According to revPBE+D3(BJ), InGa₂AlP₄ (space group C2, #5) (remark: doubtful: it includes the strain energy of another functional's geometry) has a ΔE_mix vs. I-42m In₃AlP₄ and I-42m Ga₃AlP₄ of 10.44 meV/atom.